Computed values

With DD-PBE0 on HSE06 geometries, we obtain for a N atom occupying an O lattice site complexed with a H interstitial defect in monoclinic hafnia (P2_1/c) (charge +1, spin 1/2, on the O site with 3 Hf at a mean 2.08 Å, about C1 symmetry, nucleus: O with 3 Hf at 2.05 to 2.16 Å, 2.5 Å from the atom with the most spin) (remark: this charge is never the stable one; the sign means little, as η is near 1) a quadrupole coupling eQVzz/h of ¹⁷O of 0.99 MHz.
With PBEsol on HSE06 geometries, we obtain for a Ga atom occupying a Si lattice site complexed with a H interstitial defect in α-quartz silica (P3_221) (charge -1, spin 1/2, about C1 symmetry, nucleus: O with 1 Si at 1.59 Å, 1 H at 1.66 Å and 1 Ga at 1.93 Å, 1.93 Å from the atom with the most spin) (remark: this charge is never the stable one; the sign means little, as η is near 1) a quadrupole coupling eQVzz/h of ¹⁷O of 3.44 MHz.
Calculations on Ge on Hf's site in HfZrO4 (Pc) (polar orthorhombic phase, Hf and Zr in alternate (001) planes, charge +1, spin 1/2, about C1 symmetry, nucleus: O with 1 Ge at 1.89 Å, 1 Zr at 2.39 Å and 1 Hf at 2.60 Å, with the most spin) with r2SCAN on HSE06 geometries yield a quadrupole coupling eQVzz/h of ¹⁷O of -8.82 MHz and a net spin on the atom (in its Voronoi cell) of 0.625 electrons.
Calculations on a zinc divacancy in IGZO (P2/m) (Ga and Zn ordered in rows, charge -1, spin 1/2, about C1 symmetry, nucleus: O with 1 O at 1.31 Å and 1 Ga at 2.00 Å, 1.31 Å from the atom with the most spin) with r2SCAN on HSE06 geometries yield a quadrupole coupling eQVzz/h of ¹⁷O of -13.8 MHz and a net spin on the atom (in its Voronoi cell) of 0.464 electrons.
Calculations on a N atom occupying an O lattice site complexed with a H interstitial defect in corundum (aluminum oxide) (charge +1, spin 1/2, about C1 symmetry, nucleus: O with 4 Al at 1.86 to 1.99 Å, 2.74 Å from the atom with the most spin) with r2SCAN on HSE06 geometries yield a quadrupole coupling eQVzz/h of ¹⁷O of 1.87 MHz and a net spin on the atom (in its Voronoi cell) of 0.049 electrons.
With r2SCAN on HSE06 geometries, we obtain for Cu on Ti's site in anatase TiO2 (I41/amd) (charge +2, spin 5/2, about Cs symmetry, nucleus: O with 2 Ti at 1.92 to 1.94 Å and 1 Cu at 1.93 Å, 1.93 Å from the atom with the most spin) (remark: a lower, rearranged state exists) a quadrupole coupling eQVzz/h of ¹⁷O of -4.12 MHz and a net spin on the atom (in its Voronoi cell) of 0.144 electrons.
Calculations on N on O's site in bixbyite In2O3 (Ia-3) (charge +3, spin 1, about C1 symmetry, nucleus: O with 4 In at 2.15 to 2.25 Å, 2.86 Å from the atom with the most spin) with r2SCAN on HSE06 geometries yield a quadrupole coupling eQVzz/h of ¹⁷O of -1.21 MHz and a net spin on the atom (in its Voronoi cell) of 0.036 electrons.
Calculations on a Si vacancy defect in hafnon (hafnium silicate) (charge -2, spin 1, about C2 symmetry, nucleus: O with 2 Hf at 1.93 to 1.98 Å, 2.58 Å from the atom with the most spin, mean of 2 alike) with r2SCAN on HSE06 geometries (remark: this charge is never the stable one) yield a quadrupole coupling eQVzz/h of ¹⁷O of 1.52 MHz and a net spin on the atom (in its Voronoi cell) of 0.053 electrons.